Simulation summary

Crystal, Space group, Case, Method, Remark, Result, expt.
Sc5Co, C2/m, "(100) face, d_slab = 20.3 Å", hybrid DFT (HSE06), -, calculated bandgap energy 0.00 eV, -
Sb6Se4Te5, C2/m, -, mBEEF, -, calculated E_gap (HOMO-LUMO) 0.000 eV, -
Ga8PAs7, Pmm2, "neutral As-on-Ga antisite (site 5 of 5), 32-atom cell", DFT (PBEsol), -, calculated E_gap (HOMO-LUMO) 0.000 eV, -
CaLaPdCu, F-43m, "barium incorporated on the lanthanum sublattice, 1 out of 8", DFT (PBEsol), doubtful, substitution energy E_sub 0.65 eV, -
Y3Ni, Pnma, "(110) surface, 8.3 Å film", DFT (r2SCAN), -, vacuum work function 3.23 eV, -
B3NPAs, Cm, -, DFT (r2SCAN), -, density of states within about 0.4 eV of the Fermi energy 0.066 states/eV per atom, -
Hf3IrAl3Si2, P-62m, "(10-10) face, d_slab = 11.3 Å", r2SCAN+D3(BJ), -, specific surface energy 1.91 J/m^2, -
LaIrSbO, P4/nmm, "(100) face, d_slab = 10.5 Å", hybrid DFT (HSE06), doubtful: it includes the strain energy of another functional's geometry, specific surface energy 1.01 J/m^2, -
La2RuIrP2O2, P-4m2, "neutral ruthenium antisite on the iridium site, 32 atoms per supercell, pure elements as reference", MACE-MPA-0 (machine-learned potential), -, defect formation energy -0.11 eV, -
HfO2, C2/m, "(110) face, d_slab = 8.9 Å", WC, -, valence band maximum below the vacuum level 7.12 eV, -
V5Ru6Zn, Cmmm, "(010) face, d_slab = 18.9 Å", SG4, doubtful: it includes the strain energy of another functional's geometry, specific surface energy 3.07 J/m^2, -
SnGe7, Imm2, "neutral Ge vacancy (site 5 of 7), 32-atom cell, Ge-rich", DFT (PBEsol), -, defect formation energy 1.63 eV, -
Sr6Al3GaAs8, P1, -, DFT (PBEsol), -, hole effective mass mh* harmonically averaged over directions 0.248 mₑ; ΔH_mix relative to Sr3Ga2As4 (C2/c) and Sr3Al2As4 (C2/c) 0.217 meV/atom, -
LaCoGe2Si, Fmm2, -, mBEEF, -, cell volume per atom 17.5 Å³ per atom, -
scheelite-type ZrSiO4, -, "lithium incorporated on the zirconium sublattice, 1 out of 8", hybrid DFT (HSE06), -, calculated largest Eg near the Fermi energy 4.818 eV; calculated E_gap (HOMO-LUMO) 0.187 eV; total spin moment per cell 3 μ_B; max. atomic spin moment ms 0.412 μ_B, "undoped ZrSiO4 (body-centred tetragonal, I41/amd): band gap = 6.5 eV (approximate)"
PdCu3, I4/mmm, "(100) surface, 7.4 Å film", PET-OMat-S (machine-learned potential), -, specific surface energy 1.57 J/m^2, -
InAlGaP3, Cm, -, DFT (r2SCAN), -, mean nearest-neighbour (NN) distance of gallium for a coordination number of 4 2.447 angstrom; mean nearest-neighbour (NN) distance of aluminum for a coordination number of 4 2.445 angstrom, -
Sc2Pt5Zn, -, "thin film exposing the (100) face, thickness ≈ 8 Å, indices referred to the ordered cell, Pd substituted for the outermost Pt", hybrid DFT (HSE06), -, vacuum work function 3.86 eV, -
Ti4InBiN2, P-6m2, "phosphorus incorporated on the nitrogen sublattice, 1 out of 8", SevenNet-0 (machine-learned potential), -, substitution energy E_sub 1.58 eV, -
HfPd3, Pm-3m, "Ti substituting for Hf, 1 in 8", PBEsol+SOC, doubtful, total spin moment per cell 0.803 μ_B; max. atomic spin moment ms 0.557 μ_B, -
Sn4S5, I4/m, -, DFT (PBEsol), -, incompressibility 53 GPa, -
Mg2Sc2Ir4B, I4/mmm, "(101) face, d_slab = 9.4 Å", hybrid DFT (HSE06), -, calculated bandgap energy 0.00 eV, -
SrMnF5, C2/c, "bromine incorporated on the fluorine sublattice (site 1 of 3), 1 out of 20", WC, not the ground state, calculated largest Eg near the Fermi energy 0.661 eV; calculated E_gap (HOMO-LUMO) 0.126 eV, -
Sc2TiNbGe2, P-4m2, "(001) face, d_slab = 22.0 Å", TASK, -, vacuum work function 2.05 eV, -
Ti4Mo3, C2/m, -, PET-OMat-S (machine-learned potential), -, cell volume per atom 16.2 Å³ per atom, -
VMo, Fd-3m, -, DFT (PBEsol), -, cell volume per atom 14.1 Å³ per atom, -
YLuSb2O8, C2, -, DFT (PBEsol), -, S-wave velocity of the polycrystalline material 3.311 km s⁻¹; Debye temperature (elastic) 478.4 K, -
TaVMoC2, R3m, "neutral vanadium antisite on the molybdenum site, 35-atom host supercell", r2SCAN+SOC, -, density of states within about 0.4 eV of the Fermi energy 0.574 states/eV per atom, -
Ti4RuAlN2, P-6m2, -, DFT (PBEsol), -, frequency of the lowest Γ-point optical mode (negative values denote imaginary frequencies) 67.43 cm^-1, -
AgGe2As3, Cc, "(010) surface, 12.2 Å film", vdW-DF-cx, -, calculated lowest direct band-gap energy E_dir 0.230 eV, -
RuZnSn4, I4/mcm, "neutral tin vacancy, 24-atom host supercell", DFT (r2SCAN), -, density of states within about 0.4 eV of the Fermi energy 0.277 states/eV per atom, -
L12 Ni3Fe, Pm-3m, "(311) surface, 5.3 Å film", hybrid DFT (HSE06), "doubtful: the run may have ended in a false, metastable or unconverged electronic or spin state", net spin moment 1.42 μB/atom, -